Calculated properties

Hf2CrB6 (P6/mmm), (10-10) surface, 9.2 Å film by DFT-r2SCAN (remark: doubtful) -> work function 4.37 eV